Computed values

C<sub>19</sub>H<sub>13</sub>BrO<sub>3</sub>S (P-1, triclinic), oxygen-site chlorine, on the 2i (0.25, 0.84, 0.4) site by HSE06 hybrid DFT => transition level ε(+/0) measured from the VBM 0.62 eV, transition level ε(+/0) measured down from the CBM 2.90 eV, transition level ε(0/-) measured from the VBM 1.48 eV, transition level ε(0/-) measured down from the CBM 2.04 eV
bixbyite In<sub>2</sub>O<sub>3</sub> (Ia-3, cubic), indium-site magnesium complexed with indium-site aluminum by PBE0 (remark: the host may rearrange around Al_In–Mg_In(+1); the host may rearrange around Al_In–Mg_In(+2)) => transition level ε(2+/+) measured from the VBM 0.63 eV
hexagonal GaTe, tellurium-site iodine, at the chemical potential limit most favorable to the defect by r2SCAN+rVV10 with HSE06 band edges (remark: further charges may be stable) => formation energy for E<sub>F</sub> in the middle of the band gap 1.19 eV
Sr<sub>3</sub>CaCu<sub>4</sub>O<sub>8</sub> (010) surface (Pmmm, orthorhombic), half a plane of Cu<sub>4</sub>O<sub>4</sub> termination above Sr<sub>3</sub>CaO<sub>4</sub> by r2SCAN meta-GGA => surface energy per unit area 1.08 J/m^2
Cu<sub>2</sub>MgSiSe<sub>2</sub>S<sub>2</sub> (Fmm2, orthorhombic), selenium-site nitrogen by r2SCAN with HSE06 band edges (remark: further charges may be stable) => transition level ε(0/-) measured from the VBM 0.66 eV, transition level ε(0/-) measured down from the CBM 1.75 eV
β-WB, dilute Ir dopant by r2SCAN meta-GGA (remark: it replaces W; with a chemical potential of -0.35 eV for the replaced atom) => heat of solution with respect to the pure elemental solute 1.01 eV
In<sub>2</sub>BP<sub>3</sub>O<sub>12</sub> (P6<sub>3</sub>/m, hexagonal) by r2SCAN meta-GGA => NN B–O separation 1.36 Å, NN P–O separation 1.51 Å, NN In–O separation 2.09 Å
γ′-Cu<sub>3</sub>Al, dilute Fe dopant by r2SCAN meta-GGA (remark: it replaces Cu) => solution energy E<sub>sol</sub> at solute saturation 0.60 eV, solute relaxation volume 1.1 Å³ per solute atom, impurity moment μ<sub>imp</sub> 2.7 μB
BaAlNbO5 (C2/c), W on Nb's site by r2SCAN with HSE06 band edges => unpaired electron number in the q = +1 state 0.00, unpaired electron number in the q = 0 state 1, unpaired electron number in the q = -1 state 2
Y<sub>3</sub>GaS<sub>6</sub> (Cmc2<sub>1</sub>, orthorhombic), gallium-site vanadium by r2SCAN with HSE06 band edges => transition level ε(2+/+) measured from the VBM 0.73 eV, transition level ε(2+/+) measured down from the CBM 2.36 eV, transition level ε(+/0) measured from the VBM 1.09 eV, transition level ε(+/0) measured down from the CBM 2.00 eV, transition level ε(0/-) measured from the VBM 2.35 eV, transition level ε(0/-) measured down from the CBM 0.75 eV
Ho<sub>2</sub>AlSi<sub>2</sub> (011) surface (Immm, orthorhombic), half a plane of Al termination above HoSi by r2SCAN meta-GGA => surface energy per unit area 1.31 J/m^2
rutile HfO<sub>2</sub>, hafnium-site niobium by r2SCAN with HSE06 band edges => luminescence band width at room temperature for capture of a hole by the defect with charge 0 0.68 eV
LiMn<sub>2</sub>O<sub>4</sub> (100) surface (C2/m, monoclinic), Mn<sub>2</sub>O<sub>4</sub> termination above Li, from the bulk band edges by HSE06 hybrid DFT => conduction band minimum below the vacuum level 5.21 eV
Ca<sub>2</sub>BN<sub>2</sub>F (001) surface (Pnma, orthorhombic), Ca termination above N, from the bulk band edges by r2SCAN meta-GGA => conduction band minimum below the vacuum level 1.64 eV
BaMoO3(SeO3) (P21/c), (011) surface, ending in O over half a plane of O and O by r2SCAN meta-GGA => surface energy per unit area 0.48 J/m^2
Ca<sub>2</sub>HfZrO<sub>6</sub> (P2<sub>1</sub>/c, monoclinic), calcium-site lanthanum by r2SCAN with HSE06 band edges (remark: further charges may be stable) => zero-phonon line for hole capture in charge state 0 5.30 eV, lattice reorganization energy λ (h⁺ capture, initial q = 0) 0.90 eV, mean phonon energy ħω for hole capture at q = 0 69 meV, lower bound on the HR factor for hole capture at charge 0 13.0, crossing-point barrier for nonradiative multiphonon hole capture by the center in charge state 0 5.37 eV, emission peak energy for radiative hole capture in charge state 0 4.40 eV
MgZnSeS (P3m1, trigonal), magnesium-site lithium by r2SCAN with HSE06 band edges (remark: further charges may be stable) => transition level ε(0/-) measured from the VBM 0.86 eV, transition level ε(0/-) measured down from the CBM 2.00 eV
AgCoPtO4 (Imma), (101) surface, ending in half a plane of Co over Ag, from the bulk band edges by r2SCAN+U => ionisation energy 4.63 eV
wurtzite AlN, diffusion of aluminum-site hafnium via aluminum vacancies, 2- charge state by HSE06 hybrid DFT => migration barrier for 3D percolation 2.93 eV, highest TS energy among impurity hops 1.12 eV
Co<sub>0.125</sub>Al<sub>1.875</sub>O<sub>3</sub> (R-3c, rhombohedral), random mixed crystal by HSE06 hybrid DFT => theoretical SOC-corrected band gap 4.82 eV
Al20PrV2 (Fd-3m), (100) surface plane, terminated by 2 Al over 4 Al (out of PrAl4) and 2 Al by r2SCAN meta-GGA => vacuum work function 4.55 eV
BaYCuSe3 (Cmcm), Mg on Cu's site, in the growth that favours it most by r2SCAN+rVV10 with HSE06 band edges (remark: further charges may be stable) => formation energy for E<sub>F</sub> in the middle of the band gap 0.34 eV
MgHgS<sub>2</sub> (01-18) surface (R3m, rhombohedral), HgS (out of MgHgS<sub>2</sub>) termination above MgHgS<sub>2</sub>, from the bulk band edges by r2SCAN meta-GGA => conduction band minimum below the vacuum level 5.07 eV
LuCo<sub>2</sub>Ge<sub>2</sub> (101) surface (I4/mmm, tetragonal), half a plane of Lu termination above Co by r2SCAN meta-GGA => vacuum work function 3.68 eV